When the reaction H2* + O* → OH* + H* on Ru(10-11) is calculated with harmonic transition-state theory on rev-vdW-DF2 (remark: this method missed its lab check on barriers), the 200 °C forward rate constant per site at unit coverages, log10(k/s⁻¹) is 2.4, the 300 °C forward rate constant per site at unit coverages, log10(k/s⁻¹) is 4.2, the 400 °C forward rate constant per site at unit coverages, log10(k/s⁻¹) is 5.4 and the log10 of the reverse rate constant in s⁻¹ at 300 °C, per site at unit coverages is 3.5.

We ran harmonic transition-state theory on RPBE//rev-vdW-DF2 on Al(C₂H₅)₂Cl* dissociation to Al(C₂H₅)Cl* + C₂H₅* on RuAl(100)-Al (remark: the saddle has no imaginary mode on a rigid slab) and found that its log10 of the forward rate constant in s⁻¹ at 200 °C is 7.8, its log10 of the forward rate constant in s⁻¹ at 300 °C is 8.7, its log10 of the forward rate constant in s⁻¹ at 400 °C is 9.4, its log10 of the reverse rate constant in s⁻¹ at 300 °C, per site at unit coverages is 8.6 and its log10 of the fraction of gas-phase collisions with the surface that lead to reaction at 300 °C is -4.0.

We ran harmonic transition-state theory on r²SCAN+rVV10//rev-vdW-DF2 on the reaction CH3F* → CH3* + F* on Si-terminated hexagonal MoSi2(10-11) (remark: the same calculation in rev-vdW-DF2 missed its lab check on barriers) and found that its log10 of the forward rate constant in s⁻¹ at 200 °C is 5.3, its log10 of the forward rate constant in s⁻¹ at 300 °C is 6.5, its log10 of the forward rate constant in s⁻¹ at 400 °C is 7.4, its log10 of the reverse rate constant in s⁻¹ at 300 °C, per site at unit coverages is -13.2 and its log10 of the fraction of gas-phase collisions with the surface that lead to reaction at 300 °C is -5.6.

We ran harmonic transition-state theory on RPBE//rev-vdW-DF2 on cleavage of the Al–CH₃CH(CH₂)CH₃ bond in adsorbed Al(CH₃CH(CH₂)CH₃)Cl₂, yielding AlCl₂* + CH₃CH(CH₂)CH₃*, on Al/Sc-terminated Al₃Sc(111) and found that its log10 of the forward rate constant in s⁻¹ at 200 °C is 3.2, its log10 of the forward rate constant in s⁻¹ at 300 °C is 4.8, its log10 of the forward rate constant in s⁻¹ at 400 °C is 6.0, its log10 of the reverse rate constant in s⁻¹ at 300 °C, per site at unit coverages is 6.6 and its log10 of the fraction of gas-phase collisions with the surface that lead to reaction at 300 °C is -8.1.